Crystal & Space group & Method & Result & experiment \\
\hline
YIrZn & P-62m & r²SCAN & plasma energy ħω_p 3.63 eV; rms band velocity at the Fermi level 4.55 ×10⁵ m/s; product of electrical resistivity ρ and carrier mean free path λ 19.2 ×10⁻¹⁶ Ω m²; plasma frequency along the direction where it is lowest 3.60 eV; ħω_p (max) 3.69 eV; ρ$_{0λ}$ along the best axis 17.0 ×10⁻¹⁶ Ω m² & - \\
Fe$_{4}$Ni$_{3}$ & P6/mmm, no. 191 & r²SCAN & μ_0M_s 1.94 T; spin polarization P at the Fermi energy -44 % & - \\
Ca$_{2}$Ni$_{5}$Zn$_{12}$ & R-3m, no. 166 & r²SCAN & small-sphere absorption in water over the 400–700 nm range 18 μm²/μm³; small-sphere absorption in water over the 700–1350 nm range 4.3 μm²/μm³ & - \\
Tl$_{2}$CrHf$_{2}$S$_{6}$ & C2/m, no. 12 & r²SCAN & mean Bader basin volume V$_{Bader}$ of Tl 30.3 Å^3; mean Bader basin volume V$_{Bader}$ of Cr 11.3 Å^3; mean Bader basin volume V$_{Bader}$ of Hf 12.2 Å^3; mean Bader basin volume V$_{Bader}$ of S 27.5 Å^3 & - \\
InPO$_{4}$ & C222$_{1}$, no. 20 & r²SCAN & calculated E$_{gap}$ 3.59 eV & InPO4 (orthorhombic, Cmcm): band gap 4.5 eV \\
BaAu2F8 & I422 & r²SCAN & hole eff. mass (ab plane) 3.8 m₀; hole effective mass along the c axis 18 m₀ & - \\
La$_{3}$Mg$_{3}$Zn$_{8}$ & Immm, no. 71 & r²SCAN & optical dielectric constant (real part, 633 nm) -8.8; imaginary part of the relative permittivity at 633 nm 20 & - \\
FeGe$_{2}$ & Fm-3m, no. 225 & r²SCAN & small-sphere absorption in water over the 400–700 nm range 12 μm²/μm³; small-sphere absorption in water over the 700–1350 nm range 4.1 μm²/μm³ & - \\
Al12Si & Im-3 & r²SCAN & small-sphere absorption in water over the 400–700 nm range 2.3 μm²/μm³; small-sphere absorption in water over the 700–1350 nm range 0.60 μm²/μm³ & - \\
YZnInTe$_{3}$ & P2$_{1}$/m, no. 11 & r2SCAN+rVV10 & Y 4d orbital occupancy per atom 1.9; Zn 3d orbital occupancy per atom 10; barycentre of the filled part of the Zn 3d band referenced to the valence band edge E$_{v}$ -7.63 eV; In 5s orbital occupancy per atom 1.9; barycentre of the filled part of the In 5s band referenced to the valence band edge E$_{v}$ -3.53 eV; In 5p orbital occupancy per atom 1.1 & - \\
Ag$_{2}$TeSe & Cm, no. 8 & r2SCAN+rVV10 & small-sphere absorption in water over the 400–700 nm range 8.6 μm²/μm³; small-sphere absorption in water over the 700–1350 nm range 4.9 μm²/μm³ & - \\
Mo12PtGe3 & Pmmm & r²SCAN & Mo–Mo nearest-neighbor distance 2.42 Å; closest Mo–Ge contact distance 2.76 Å; closest Mo–Pt contact distance 2.78 Å & - \\